Computed values

Crystal  System  Theory  Remark  Calculated mean energy of the majority-spin In p level in the gap (above the valence band edge) [eV]  Calculated bottom of the majority-spin In p level in the gap (above the valence band edge) [eV]  Calculated top of the majority-spin In p level in the gap (above the valence band edge) [eV]  Filling of the majority-spin In p level in the gap [%]  Share on In of the majority-spin In p level in the gap [%]
In-substituted diamond (Fd-3m, In/(In+C) = 1.56%, In content 2.8×10²¹ cm⁻³)  periodically doped with neutral impurities, r2SCAN cell parameters from before doping, excluding SOC  r²SCAN  not checked against measurements; the valence band edge is ill-defined  0.24  -0.05  0.65  100  27